* bare W(110), surface W atom (bonded to 10 W, and to N and C of the adsorbate; 0.1 Å above the adsorbate-free surface's top heavy atom; one of 2 alike) beside intact adsorbed 1,3-dimethylimidazol-2-ylidene, coverage 0.88 per nm²: r²SCAN on r²SCAN+rVV10 geometries Bader charge of W (ground state) 0.38 e, Bader charge of W (with the core hole, counting its charge) -0.19 e